DFT results

DFT (r2SCAN) run on BaHfS3 (barium hafnium sulfide) (space group R-3c), (10-10)-oriented surface, 6.1 Å film finished: electron affinity = 3.73 eV
SCAN run on TiAlO3 (titanium aluminum oxide) (space group Pnma) (remark: doubtful: it includes the strain energy of another functional's geometry) finished: formation energy = -3.22 eV/atom
DFT (r2SCAN) run on CaNbIr2Zn intermetallic (space group F222) finished: density of states within about 0.4 eV of the Fermi level = 0.492 states/eV per atom
MACE-MPA-0 (machine-learned potential) run on LaPtBi (lanthanum platinum bismuthide) (space group P63mc) finished: shear modulus (Hill average) = 20.16 GPa, Young's modulus (Hill average) = 54.68 GPa, elastic constant C11 = 92.32 GPa, elastic constant C12 = 67.01 GPa, elastic constant C13 = 50.89 GPa, elastic constant C33 = 66.96 GPa